Compound; Space group; Method; Bulk modulus B [GPa]
NbO; #221; PBE; 244
K2LiYF6; #225; r2SCAN; 46